| Formula | Case | Functional | Remark | E_seg vs. substitutional solute in bulk TiSi₂ (E_seg < 0: segregation favored) [eV] |
|---|---|---|---|---|
| Cl-for-Ti substitution at the (113) twin interface in TiSi₂ with the C54 structure | substituting on the most compressed Ti site, one solute atom per 0.72 nm², with a the shortest axis and c the longest | r²SCAN | not checked against measurements; the solute relaxes over 1 Å off that site | -1.01 |